* Tl2Ga2Te3Se [Fmm2]: DFT-PBEsol atomic volume 29 Å3/atom
* AlInGa2Zn2O8 [C2/m]: DFT-PBEsol atomic volume 11 Å3/atom
* rubidium bismuth oxide (RbBiO2) [C2/c, No. 15]: r2SCAN+D3(BJ) atomic volume 21 Å3/atom
* titanium platinum silicide (TiPtSi2) [Pmn21, No. 31]: DFT-PBE atomic volume 15 Å3/atom